Computed values

Q: What does TASK on r²SCAN+rVV10 geometries give for a short-circuited IrO2(100)/Hf0.5Zr0.5O2(001)/IrO2(100) capacitor with a polar Pca2_1 film and O-terminated electrodes (8 cation planes thick, ordered alloy, rutile IrO2 strained to fit the film, abrupt single-domain model, polarization counted from cubic fluorite, with 1/2 N added for each outermost cation at its top interface, polarized away from the top interface) (remark: the same calculation in HSE06 missed its lab check; an electrode reconstructed)?
A: The electron SBH at the interface on the tail side of the polarization vector is 3.51 eV, the n-type Schottky barrier with polarisation pointing towards the interface is 2.05 eV, the hole injection barrier at the electrode from which the polarization points away is 1.79 eV and the φBp at the interface where P points from the film into the electrode is 3.25 eV.

Q: What does LAK on r²SCAN geometries give for a Zn atom (bonded to 3 O and 1 H; to 4 O without the defect; 1.68 Å from the defect) at interstitial H (charge -1; as H on metal; nearest metals Zn at 1.6 Å, Zn at 1.7 Å, Zn at 2.7 Å, In at 2.9 Å and Zn at 3.2 Å) in amorphous In-Zn-O with In:Zn = 1:3 (remark: such values missed their lab check; a learned potential made the glass; usually not the lowest form at this charge; includes a lasting rearrangement of the glass)?
A: The ⁶⁷Zn quadrupole coupling C_Q (eQV_zz/h) is 51.7 MHz.

Task: estimate the r²SCAN result for Ru (No. 225) (under [210] uniaxial tensile stress).
Answer: effective elastic modulus of the slowest sound wave at tensile strain ε = 5% 119.8 GPa

Task: estimate the r²SCAN-D4//ωB97X-D3(BJ) result for gaseous Mg(OiPr)2 (name: diisopropoxomagnesium) (remark: not checked against measurements).
Answer: EA_ad 0.59 eV and vertical detachment energy of the anion 1.44 eV

Q: What does r²SCAN give for tellurium substituting for arsenic neighboring the arsenic vacancy in CuAu-type In0.5Ga0.5As (q = 0, mostly random alloy modeled by alternating In/Ga (001) layers) (remark: such values missed their lab check; one k-point can split like atoms by about 0.3 eV)?
A: The As 3d binding energy shift from the defect-free crystal in the initial-state approximation, for one atom 2.9 Å from the defect centre (lower value of 2 site types at this distance) is -0.12 eV, the initial-state As 3d core-level shift (CLS, binding-energy scale) from pristine bulk for one atom in the shell 2.9 Å from the defect center, higher in value of the shell's 2 site classes is 0.04 eV, the initial-state As 3d BE shift vs. pristine bulk (one atom, 4.5 Å from defect center) is 0.23 eV, the initial-state As 3d BE shift vs. pristine bulk (one atom, 4.9 Å from defect center) is -0.19 eV, the initial-state As 3d BE shift vs. pristine bulk (one atom, 5.0 Å from defect center) is -0.27 eV and the initial-state EB(defective) − EB(pristine) for As 3d, averaged over 2 atoms 5.4 Å from the defect center is 0.04 eV.

Q: What does LC-ωPBE-D3(BJ)/SMD//B3LYP-D4 give for the H2O2-induced oxidation in water of the In–As linkage in an In(OH)2(H2O)–AsH2 cluster representing InAs (stepwise oxidation mechanism, +1 explicit H2O, 1 M etchant) (remark: this method missed its lab check; the change with temperature is unreliable; the metal has fewer neighbors than in many solids, so may react far more easily than its film; the metal may hold too few waters; ωB97M-V's barriers on metals are below measured ones)?
A: The log10(k_Eyring/s⁻¹) per bond at 80 °C with 1 mol/L etchant is -8.5.

Q: What does rev-vdW-DF2//r²SCAN+rVV10 give for the reaction SH* → S* + H* (decomposition of an adsorbed fragment; the group's H moves to a surface Si atom that is two bonds from its site) at the two atoms of one dimer (Si-SH and Si-H) on Si0.5Ge0.5(001)-(2×1) at the Si in-plane lattice parameter (ε = −2.0%), otherwise clean (surface cell area 2.36 nm²) (remark: not checked against measurements; one random arrangement of the alloy; the reference surface relaxed to a lower form)?
A: The ΔrE is 0.18 eV and the E_rxn to the product, at the best site located is -0.33 eV.

Task: estimate the ωB97M-V/SMD//B3LYP-D4 result for Int2 of Si-N bond breaking in Si(CH3)2(NH2)-NHSiH3 by H3PO4/H3O⁺ in aqueous solution (cluster model of SiCN) (3 further explicit waters, etchant at 1 mol/L, its parts already together, associative path; at this point: adduct).
Answer: Si-N Wiberg bond order (bond to the leaving group) 0.41, q_IAO(central Si) 1.59 e, leaving N atom charge (IAO) -0.94 e and bond order (Wiberg) of the new Si–O linkage 0.62

Task: estimate the ωB97M-V/SMD//B3LYP-D4 result for the etch reaction of SiH2(OH)-SiH3 with NH4⁺/F⁻ (silicon cluster model, Si-Si bond breaking, aqueous) (explicit solvation by 3 extra waters, 1 molar etchant in preassociated form, associative channel) (remark: this method missed its lab check).
Answer: effective activation Gibbs energy at 25 °C (maximum rise above the lowest preceding minimum, reactants included) 55.8 kJ/mol and decadic logarithm of the Eyring–Polanyi rate per bond in s⁻¹ at 25 °C with the pre-formed etchant complex at 1 mol dm⁻³ 3.0

Q: What does r²SCAN+rVV10//rev-vdW-DF2 give for MoO2Br on Si-terminated Mo3Si(110) with 11.8 O atoms per nm² preadsorbed (1.35 nm² surface supercell) (remark: the same calculation in rev-vdW-DF2 missed its lab check on clean surfaces; the surface itself rearranges; the layer rearranges into a higher form than its reference, and a lower one may exist; the layer has a lower arrangement that the search missed; the clean surface was searched harder than the layer)?
A: The change in adsorbate binding energy from the clean surface (positive = weakened, negative = strengthened) is 0.12 eV.

Q: What does r²SCAN+rVV10 give for a (V_O + 2H) defect near the interface of amorphous HfO2 with a MoS2 monolayer (1.1 Å from interface 1 on the amorphous HfO2 side) (remark: one site in one model; the defect moves or rebonds away from this site; a lower structure may be missing; the passivant doesn't stay bonded at the defect; not checked against measurements)?
A: The reaction energy for passivation exchanging atoms with gas-phase H2, Fermi level at mid-gap of monolayer MoS2, exothermic negative is -1.49 eV.

Q: What does r²SCAN with semicore states give for an O atom (bonded to 3 In and 1 Ga at 1.84 to 2.32 Å) in amorphous In-Ga oxide (In:Ga = 1:1) (defect-free, quenched sample 7) (remark: such values missed their lab check; a learned potential made the glass)?
A: The C_Q (e²qQ/h) of ¹⁷O is -2.00 MHz.

Task: estimate the r²SCAN result for substitutional F on the O site in amorphous In-Ga-O (In:Ga = 1:5) (O site, originally CN = 3 with r(O–Ga) = 1.87, 1.94 Å and r(O–In) = 2.16 Å) (remark: a learned potential made the glass; not checked against measurements; one site in one model).
Answer: Fermi level, counted upwards from the conduction band minimum, at which the ion takes two electrons and parts into a neutral O vacancy and a distant ion (charge +1) 0.57 eV

Task: estimate the RPBE//r²SCAN+rVV10 result for the etch step (*N)2SiF2 + HF(g) + HF(g) → (*N)SiF3 + *NH + HF(g) (HF breaking the Si-N back bond, with a second HF as the proton's relay; once the site has reacted with 1 HF) on amorphous Si3N4 with 4.3 NH2 and 4.3 NH per nm² (at the Si that starts bonded to F at 1.59, F at 1.61, N at 1.73 and N at 1.75 Å, whose 1.73 Å bond breaks, 1.16 nm² cell) (remark: r2SCAN+rVV10 missed its lab check on barriers; a higher saddle may lie on the way; its edge-sharing tetrahedra may be unusually reactive; one patch of a glass that a learned potential made; one site of one small amorphous model; the surface is metastable, as it has a lower form).
Answer: transition state energy ETS referenced to the free reactants 0.70 eV and activation energy of the reverse reaction starting from the adsorbed products 0.74 eV

Task: estimate the r²SCAN ΔSCF result for magnesium on a lattice site neighboring sulfur on a lattice site in cubic diamond (C) (charge -2, atom: Mg with 9 C at 1.81 to 2.33 Å and 1 S at 2.18 Å, part of the defect) (remark: such values missed their lab check, which had only other elements; one k-point can split like atoms by about 0.3 eV; the frozen core may make Mg's shifts 10 to 20% too large).
Answer: ΔEB(Mg 2p) relative to Mg_C (q = -2) 1.38 eV, initial-state component of the Mg 2p XPS chemical shift, referenced to magnesium substituting for carbon in the -2 charge state 1.36 eV and Mg 2p XPS shift due to final-state effects (referenced to magnesium substituting for carbon in the -2 charge state) 0.02 eV

Q: What does r²SCAN give for a Zn atom (bonded to 4 O; 3.01 Å from the defect) at an O vacancy holding one H (charge -1; as H on metal; the missing O was bonded to 1 Ga and 3 Zn; nearest metals Zn at 1.7 Å, Ga at 1.9 Å, Zn at 1.9 Å, Zn at 2.0 Å and Zn at 3.5 Å) in amorphous Ga-Zn-O with Ga:Zn = 1:2 (remark: such values missed their lab check; a learned potential made the glass; it may ionize in a larger cell; metals trap two of the electrons, and in HSE06 such forms are almost never as stable as charge +1)?
A: The ⁶⁷Zn quadrupole coupling C_Q (eQV_zz/h) is 14.2 MHz and the electric field gradient asymmetry parameter is 0.17.